Computed values

formula	space group	theory	RPA formation energy of the compound per Sr atom [eV]
SrAl2	Imma	derived from the RPA on formation and cohesion (on PBEsol's orbitals)	-0.96